{"compound": "(101)-oriented Hf₄FePt surface", "space_group": "No. 124", "system": "4.2 Å film", "method": "DFT-HSE06", "theoretical band gap [eV]": 0.00}
{"compound": "Ga₆Te₄SeS", "system": "neutral S antisite on the Te site (site 4 of 4) in a sheet, 60-atom cell", "method": "DFT-PBEsol", "remark": "doubtful", "electron affinity [eV]": 3.79}